* rhombohedral MgIn2SnO6 (R3, #146): DFT-r2SCAN (remark: signs depend on the cell's orientation) second-order nonlinear coefficient d33 -1.88 pm/V, second-order nonlinear coefficient d11 1.24 pm/V, second-order nonlinear coefficient d22 0.45 pm/V, second-order nonlinear coefficient d31 -0.17 pm/V
* monoclinic Al2Te5 (C2/m, #12): r²SCAN + spin-orbit coupling (remark: The undoped crystal's own electrons and holes change the coefficient by 10 μV/K or more up to 10¹⁸ per cm³ at 900 K, and the second set's often at heavier doping and lower temperature too. Those values hang on the gap, and on giving electrons and holes the same relaxation time. r2SCAN usually makes a gap too narrow. HSE06 gives these bands a gap of 1.38 eV) carrier concentration n = p in the undoped material at 600 K 1.2e+15 per cm³, carrier concentration n = p in the undoped material at 900 K 1.1e+17 per cm³
* tetragonal SrZnSbF (P4/nmm, #129), conduction-band electrons: r²SCAN + spin-orbit coupling (remark: The undoped crystal's own electrons and holes change the coefficient by 10 μV/K or more up to 10¹⁹ per cm³ at 300 K, up to 10¹⁹ at 600 K and up to 10²⁰ at 900 K, and the second set's often at heavier doping and lower temperature too. Those values hang on the gap, and on giving electrons and holes the same relaxation time. r2SCAN usually makes a gap too narrow. HSE06 gives these bands a gap of 0.35 eV) thermoelectric power at 300 K and a carrier density of 1e+18 cm⁻³ -49 μV/K, thermoelectric power at 300 K and a carrier density of 1e+19 cm⁻³ -79 μV/K, thermoelectric power at 300 K and a carrier density of 1e+20 cm⁻³ -39 μV/K
* orthorhombic potassium trithionate (Pnma, #62): DFT-r2SCAN potassium phonon band centre 113 1/cm, sulfur phonon band centre 502 1/cm, oxygen phonon band centre 475 1/cm
* V4S9Br4 (P4/nmm): r²SCAN+rVV10 rms atomic displacement of vanadium per Cartesian direction at 0 K 0.044 Å, rms atomic displacement of sulfur per Cartesian direction at 0 K 0.056 Å, rms atomic displacement of bromine per Cartesian direction at 0 K 0.048 Å
* orthorhombic BaSrSn (Pnma, #62): HSE06 + spin-orbit coupling undoped electrical conductivity over relaxation time along the c axis at 300 K 0.0022 ×10¹⁸ per Ω m s, undoped electrical conductivity over relaxation time along the c axis at 600 K 0.17 ×10¹⁸ per Ω m s, undoped electrical conductivity over relaxation time along the c axis at 900 K 0.90 ×10¹⁸ per Ω m s
* tetragonal Ba2ZrSe2S2 (I4/mmm, #139): r²SCAN+rVV10 barium phonon band centre 74 1/cm, zirconium phonon band centre 167 1/cm, selenium phonon band centre 109 1/cm, sulfur phonon band centre 224 1/cm
* orthorhombic Mg4Te3S (Pmn2_1, #31), calculated at 300 K: r²SCAN+rVV10 lattice thermal conductivity 6.6 W/(m·K), κ_lat without phonon-isotope scattering 6.9 W/(m·K), lattice thermal conductivity at a grain size of 100 nm 3.1 W/(m·K), lattice component of thermal diffusivity 5.2 mm²/s, isochoric heat capacity Cv 1.26 MJ/(m³ K), heat-capacity-weighted anharmonic phonon linewidth as a percentage of frequency 0.98
* corundum-type indium oxide (R-3c, #167), conduction-band electrons: r²SCAN + spin-orbit coupling thermoelectric power at 900 K and a carrier density of 1e+18 cm⁻³ -427 μV/K, thermoelectric power at 900 K and a carrier density of 1e+19 cm⁻³ -235 μV/K, thermoelectric power at 900 K and a carrier density of 1e+20 cm⁻³ -85 μV/K
* Bi3AsS6 (P21/m): r²SCAN+rVV10 K_0 29 GPa
* monoclinic AgGaTeS (Cc, #9), conduction-band electrons: HSE06 + spin-orbit coupling thermoelectric power at 600 K and a carrier density of 1e+18 cm⁻³ -342 μV/K, thermoelectric power at 600 K and a carrier density of 1e+19 cm⁻³ -160 μV/K, thermoelectric power at 600 K and a carrier density of 1e+20 cm⁻³ -50 μV/K
* triclinic SrZn(OH)4·H2O (P-1, #2): DFT-r2SCAN RMS atomic displacement (Sr, a axis, 298 K) 0.115 Å, rms displacement u_rms of Sr along [010] at T = 298 K 0.124 Å, u_rms of Sr along c at 298 K 0.106 Å, RMS atomic displacement (Zn, a axis, 298 K) 0.115 Å, rms displacement u_rms of Zn along [010] at T = 298 K 0.126 Å, u_rms of Zn along c at 298 K 0.124 Å
* monoclinic potassium tetrabromozincate (P2_1, #4), holes: HSE06 + spin-orbit coupling thermoelectric power at 300 K and a carrier density of 1e+18 cm⁻³ 579 μV/K, thermoelectric power at 300 K and a carrier density of 1e+19 cm⁻³ 382 μV/K, thermoelectric power at 300 K and a carrier density of 1e+20 cm⁻³ 197 μV/K, thermoelectric power at 300 K and a carrier density of 1e+21 cm⁻³ 69 μV/K
* tetragonal ThAl4C4 (I4/m, #87): r²SCAN + spin-orbit coupling (remark: The undoped crystal's own electrons and holes change the coefficient by 10 μV/K or more up to 10¹⁹ per cm³ at 300 K, up to 10²⁰ at 600 K and up to 10²⁰ at 900 K, and the second set's often at heavier doping and lower temperature too. Those values, of which some even have their sign reversed, hang on the gap, and on giving electrons and holes the same relaxation time. r2SCAN usually makes a gap too narrow. HSE06 gives these bands a gap of 0.35 eV) carrier concentration n = p in the undoped material at 300 K 2.4e+18 per cm³, carrier concentration n = p in the undoped material at 600 K 2.9e+19 per cm³, carrier concentration n = p in the undoped material at 900 K 8.9e+19 per cm³
* rhombohedral Sc2VMoO6 (R3, #146): r²SCAN+U and HSE06 (remark: signs depend on the cell's orientation) piezoelectric stress constant (e11) -0.09 C m⁻², piezoelectric stress constant (e14) -0.12 C m⁻², piezoelectric stress constant (e15) -0.79 C m⁻², piezoelectric stress constant (e22) -0.45 C m⁻², piezoelectric stress constant (e31) -0.15 C m⁻², piezoelectric stress constant (e33) 0.40 C m⁻²
* orthorhombic MoO2Cl2·H2O (Pmn2_1, #31): r²SCAN+rVV10 specific heat at constant volume at 298 K 0.653 J g⁻¹ K⁻¹